Q: What does harmonic transition-state theory on RPBE//rev-vdW-DF2 give for O2 dissociation (O2* → 2 O*) on Ir(111) with 3.1 preadsorbed acac ligands per nm² (1.61 nm² cell, acac: acetylacetonate) (remark: the layer rearranges into a lower form than its reference; an adsorbed state may be short-lived; the layer has a lower arrangement that the search missed; the barrier may be far too high, as the path may not begin at the reactant's lowest pose; counts from the reactant's rearranged layer; the top may be too high, as its layer is in a higher form than the reactant's; the search may have missed a lower arrangement of the layer)?
A: The log10(k1/s⁻¹), forward step, T = 200 °C is 13.0, the log10(k1/s⁻¹), forward step, T = 300 °C is 13.1 and the log10(k1/s⁻¹), forward step, T = 400 °C is 13.1.

Task: estimate the transition-state theory on rev-vdW-DF2//r2SCAN+rVV10 result for the ligand transfer F* + SiCl4 → Cl* + SiFCl3, which hands Cl to a top Ga atom (originally bonded to 3 F and 2 O; already with 1 Cl in place of as many F) on fluorinated β-Ga2O3(010) with 11.6×10¹⁴ F/cm² (surface unit cell of 1.37 nm²) (remark: r2SCAN+rVV10 missed its lab check on barriers; a lower path may exist; the surface is metastable, as it has a lower form).
Answer: log10 of the rate of passing over the activation barrier in s⁻¹ per available site, gas reactant at 1 Torr, 150 °C -9.2, log10 of the rate of passing over the activation barrier in s⁻¹ per available site, gas reactant at 1 Torr, 250 °C -7.2, log10 of the rate of passing over the activation barrier in s⁻¹ per available site, gas reactant at 1 Torr, 350 °C -5.8, log10 of the rate constant (s⁻¹) from the adsorbed state at 150 °C -2.6, log10 of the rate constant (s⁻¹) from the adsorbed state at 250 °C 0.3 and log10 of the rate constant (s⁻¹) from the adsorbed state at 350 °C 2.3

Task: estimate the r2SCAN + T-matrix and Boltzmann transport result for a Ca-on-Zn substitution in Ga1 In1 O4 Zn1 [R3m] (ordered structure, neutral charge state, defect concentration 1×10²⁰ cm⁻³) (remark: this method missed its lab check; the real, disordered material conducts heat much less well).
Answer: mean defect-induced phonon scattering rate at 0.5 THz 0.028 ns⁻¹, mean defect-induced phonon scattering rate at 1 THz 0.37 ns⁻¹, mean defect-induced phonon scattering rate at 1.5 THz 2.5 ns⁻¹, mean defect-induced phonon scattering rate at 2 THz 5.5 ns⁻¹, mean defect-induced phonon scattering rate at 3 THz 35 ns⁻¹ and mean defect-induced phonon scattering rate at 4 THz 13 ns⁻¹

Q: What does PBEsol ΔSCF on r2SCAN+rVV10 geometries give for a surface Rh atom (bonded to 9 Rh, and to F of the adsorbate; level with the adsorbate-free surface's top heavy atom; one of 8 alike) beside reacted NF3 (split into N (on Rh) and 3 × F (on Rh)) on pristine rhodium (111) substrate (coverage = 1.01/nm2) (remark: its lab check passed, but had no case like this; other products may be lower)?
A: The Rh 3d5/2 XPS peak position on a Fermi-referenced binding-energy scale calibrated with one measured line is 306.86 eV and the Rh 3d5/2 core-level shift with respect to the substrate line is -0.36 eV.